Simulation summary

Crystal; System; Functional; Unit-cell edge length a [angstrom]; Cell parameter along the c axis [angstrom]; Crystallographic density D_x [g cm⁻³]; Average distance from each atom to its closest neighbor [angstrom]; Minimum distance from Ti to its nearest neighbors [angstrom]; Maximum first-shell Ti–neighbour separation r_max [angstrom]; experimental value
CdI2-type titanium ditelluride; uniaxial strain ε = +2.4% along [1-100]; PBE+D3(BJ); 3.758; 6.332; 6.597; 2.748; 2.748; 2.766; "unstrained TiTe2 (CdI2 type, P-3m1): density 6.26 g/cm³ (X-ray diffraction); unstrained TiTe2 (hexagonal, P-3m1): a = 3.76 Å"